* otherwise adsorbate-free AlN(10-10) surface, reaction GaCl3(g) + NH2* → NH(GaCl2)* + HCl(g) (exchange with a surface group; the two bonds swap partners) at a surface Al atom, neighbouring N capped by H, 1.23 nm² simulation cell: r²SCAN+rVV10 (remark: not checked against measurements; the reference surface relaxed to a lower form; the surface rearranged as it relaxed) adsorption energy before reaction (negative if bound) -3.83 eV, reaction energy (from the separated reactants to the separated products) -1.22 eV
* a free-standing (001) film of 6 cation layers cut from tetragonal (P42/nmc) ZrO2, indexed on a 3.6 × 3.6 × 5.2 Å cell, with 2 × (O replaced by 2 F) on each face per 26 Å² cell: LDA on r²SCAN+rVV10 geometries (remark: not checked against measurements; the bare film is only metastable; it may have no barrier to the lower form; only metastable) energy change from the bare film (per O replaced by 2 F, taking up HF and giving off H2O, negative if favorable) -2.165 eV
* freestanding (0001)-oriented α-Al2O3 (corundum structure, R-3c) film 7 cation layers thick, hkl in the 4.8 × 4.8 × 13.0 Å setting, 2×2 supercell, unpassivated, 1 Ga-substituted Al sites per 78 Å² cell, dopants in the centre of the film: r²SCAN on r²SCAN+rVV10 geometries (remark: not checked against measurements) solution energy (taking up β-Ga2O3 and giving off corundum) 0.184 eV per Ga, magnitude of the change on doping in the vacuum-level step 0.09 eV
* vertically stacked bilayer of HfSSe over GaSe (HfSSe ordered S-Hf-Se from below) in AbbA CaB stacking, bottom-up stacking notation, uppercase anions, strained into a commensurate 1×1 cell: rev-vdW-DF2 (remark: not checked against measurements) electrostatic potential step (vacuum above minus below) -13.8 mV, interlayer shear mode of rigid layers 10.7 cm-1, interlayer breathing mode of rigid layers 25.9 cm-1
* PtS2 monolayer on a polar single-layer CuInP2S6 substrate, (√3×√3)R30° on (1×1), polar layer strained to fit, with PtS2 on its Cu-free face and its dipole pointing away from that face: rev-vdW-DF2 (remark: not checked against measurements; this method probably binds layers somewhat too strongly) interlayer binding energy 18.11 meV/Å²
* the gas-phase ion-pair formation e⁻ + Pd(CO)3 → Pd(CO)2⁻ + CO⁺ + e⁻: CCSD(T)//ωB97X-D3(BJ) (remark: not checked against measurements) thermochemical threshold energy at 0 K 14.21 eV
* Cl_i in a-In-Ga-O (In:Ga = 1:1), Fermi energy at EC, chemical potential set by ½Cl2: DFT (r2SCAN) (remark: a learned potential made the glass; not checked against measurements) standard deviation over sites of the formation energy (charge -1) 0.26 eV
* one extra Ni atom in carbon-doped silicon oxide (SiCOH) with a 1:3 methyl-to-Si ratio, total charge +2, EF halfway between the band edges, sample mean over cells with the metal at each cell's lowest-energy site: r²SCAN+rVV10 on r²SCAN geometries (remark: not checked against measurements; the glass is a bond-switching model) solution energy (against bulk Ni) 4.48 eV, solution energy (against a free Ni atom) -0.37 eV
* Ir(CH2CHCHCH2)Cp adsorbed on Ir(211) precovered with 7.7 NH per nm², 1.82 nm² of surface per periodic cell: rev-vdW-DF2 net Bader charge on the adsorbate -0.02 e, work function change on adsorption -0.28 eV, highest harmonic wavenumber of the adsorbate 3157 cm-1
* P on Si's site near the interface of SiO2 on Si(001) (model 3), at a depth of 1.5 Å in amorphous SiO2 from interface 2, 4-fold coordinated by O: hybrid DFT (HSE06) (remark: one site in one model) net spin moment (charge state +1) 0.00 μB, length of the P atom's shortest bond, to O (charge state +1) 1.522 Å, intrinsic atomic orbital (IAO) charge of the P atom (charge state +1) 2.24 e
* o-hafnium(IV) oxide (space group Pca21, #29), C_O-Sc_Hf pair, most favourable atomic arrangement for each defect charge: DFT (r2SCAN) (remark: not checked against measurements) relaxation volume (charge -1, Fermi level at the valence band top) 7.1 Å³, relaxation volume (charge -1, Fermi level at the conduction band bottom) 5.3 Å³, slope of the formation energy with tensile biaxial strain in the (001) plane (charge -1, Fermi level at the valence band top) -71 meV/%, slope of the formation energy with tensile strain under uniaxial stress along [100] (charge -1, Fermi level at the valence band top) 77 meV/%
* reaction SiH4* → SiH3* + H* on Si-terminated PtSi(011) (axes b < a < c) precovered with 3.8 CH2CHCH2 per nm², 1.58 nm² of surface per periodic cell: optB88-vdW//rev-vdW-DF2 (remark: the same calculation in rev-vdW-DF2 missed its lab check on clean surfaces' barriers; the barrier may be too low, as DFT didn't follow the whole path; it binds differently on the clean surface) energy of the transition state less that on the clean surface, both relative to the gas 0.13 eV
* amorphous In-Zn oxide (In:Zn = 2:1), O atom (bonded to 4 In; 3.28 Å from the defect) at an O vacancy (charge +2; the missing O was bonded to 4 In; nearest metals In at 2.1 Å, In at 2.3 Å, In at 2.5 Å, In at 2.6 Å and In at 3.3 Å): HSE06 on r²SCAN geometries (remark: such values missed their lab check; a learned potential made the glass) quadrupole coupling C_Q of ¹⁷O 2.32 MHz
* hydroxylated hexagonal (wurtzite) ZnO(10-10) with terminal OH at 3.0, bridging OH at 3.0 and H2O at 3.0 per nm², N atom (in C6H18N3Sn; bonded to 2 C and Sn; accepting an H bond from O) of the adsorbed product of the step O-H* + Sn(NMe2)4 → O-Sn(NMe2)3* + HNMe2, coverage = 0.75/nm2: r²SCAN ΔSCF on r²SCAN+rVV10 geometries (remark: its lab check passed, but had no case like this; the product may have lower forms) core-level N 1s binding energy (from the vacuum level of the adsorbate-free surface, calibrated to one measured line) 403.01 eV
* indium zinc oxide (amorphous, 1 In per 5 Zn), O atom (bonded to 4 Zn; 3.06 Å from the defect) at an O vacancy with one H 4.0 Å away (charge -1; as H on metal; the missing O was bonded to 4 Zn; the metals nearest to the vacant site are In at 1.9 Å, Zn at 2.0 Å, Zn at 2.0 Å, Zn at 2.0 Å and In at 3.2 Å): DFT (r2SCAN) (remark: not checked against measurements; a learned potential made the glass; it may ionize in a larger cell; metals trap two of the electrons, and in HSE06 such forms are almost never as stable as charge +1; without the cell's charged background, about 0.2 eV higher per unit of positive charge; with the core hole its sign may differ) initial-state O 1s binding-energy shift (relative to its element's mean in the defect-free film) 0.04 eV, initial-state O 1s binding-energy shift (relative to the same atom without the defect) 0.04 eV
* bixbyite diindium trioxide (space group Ia-3, #206), Mo_In-F_i pair, charge 0, spin 1, on the In site with 6 O at a mean 2.19 Å, about C1 symmetry, nucleus: In with 6 O at 2.13 to 2.25 Å, 3.34 Å from the atom with the most spin: PBEsol on HSE06 geometries quadrupole coupling eQVzz/h of ¹¹⁵In 150 MHz, net spin on the atom (in its Voronoi cell) 0.008 electrons
* amorphous Ga-Zn oxide (Ga:Zn = 5:1), Zn atom (bonded to 4 O; 3.91 Å from the defect) at interstitial H (charge -1; as a hydroxyl; nearest metals Ga at 2.4 Å, Ga at 2.5 Å, Ga at 2.6 Å, Ga at 2.6 Å and Ga at 2.9 Å): DFT (r2SCAN) (remark: such values missed their lab check; a learned potential made the glass; metals trap two of the electrons; includes a lasting rearrangement of the glass) quadrupole coupling C_Q of ⁶⁷Zn 21.1 MHz, field-gradient asymmetry η 0.89
* V_In near the HfO2/In-terminated InAs(001) interface, 3.5 Å into the InAs from interface 2, the lower cation-terminated (001) face of InAs against HfO2, at a site bonded to 4 As: HISS (remark: one site in one model; one charge is only metastable; not converged with the cell's size; the same calculation in HSE06 missed its lab check) transition level above valence band of InAs (-1/-2) 1.03 eV
* cubic ruthenium monosilicide (space group Pm-3m, #221), scandium diffusion via vacancies, substitutional on the Si site, paired with a Si vacancy, chemical potentials limited by the elemental phases or spontaneous vacancy formation, competing compounds neglected: RPBE on r²SCAN geometries (remark: the same calculation in r2SCAN missed its lab check; diffusion in real samples may be far faster) activation energy of diffusion with equilibrium vacancies (Ru-rich) 3.06 eV, activation energy of diffusion with equilibrium vacancies (Si-rich) 3.53 eV
* tetragonal copper dialuminide (space group I4/mcm, #140), O_i-S_i defect pair, θ phase, 96-atom host supercell: DFT (r2SCAN) O-S distance (in the most stable configuration found) 2.84 Å
* amorphous InGaZnO4 generated with a cooling rate of 270 K/ps, O atom (neighbours Zn at 2.00 Å (which has 4 O), In at 2.10 Å (6 O), In at 2.22 Å (6 O), In at 2.22 Å (6 O)), pristine, quenched model 6, 1 eV broadening, energies calibrated against the measured ZnO peak: LAK with a full core hole on r²SCAN geometries (remark: such values missed their lab check; a learned potential made the glass) onset of the O K-edge absorption (where the cross-section reaches 0.25 Mb) 531.97 eV, centroid of the O K-edge absorption (over 528 to 548 eV) 538.29 eV, peak energy of the O K-edge absorption (1st of 2 peaks) 533.8 eV, peak energy of the O K-edge absorption (2nd of 2 peaks) 538.0 eV
* indium zinc oxide (amorphous, 5 In per 1 Zn), O atom (bonded to 4 In at 2.08 to 2.20 Å), non-defective cell, melt-quench realization 3: r²SCAN with semicore states (remark: such values missed their lab check; a learned potential made the glass) quadrupole coupling C_Q of ¹⁷O 2.04 MHz
* dissociation of adsorbed H2O2 into 2 adsorbed OH on Rh(111) at an O precoverage of 11.9 nm⁻², 1.01 nm² of surface per periodic cell: RPBE//rev-vdW-DF2 activation barrier from the adsorbed reactant 0.47 eV, reverse activation barrier from the separately adsorbed products 1.38 eV
* an O vacancy with added H near the interface of monoclinic HfO2(001) on amorphous SiO2, 0.2 Å into the monoclinic HfO2 from interface 1: hybrid DFT (HSE06) (remark: one site in one model; not checked against measurements) binding energy (positive if bound) relative to interstitial H 3.2 Å into the amorphous SiO2 (Fermi level at the CBM of monoclinic HfO2) 0.98 eV